1. orthorhombic Pb₂ZrTiO₆ [Imm2, No. 44]: DFT (LDA) atomic volume 13 Å3/atom
2. tetragonal Hf₈AlGa₃ [P422, No. 89]: DFT (PBE) atomic volume 20 Å3/atom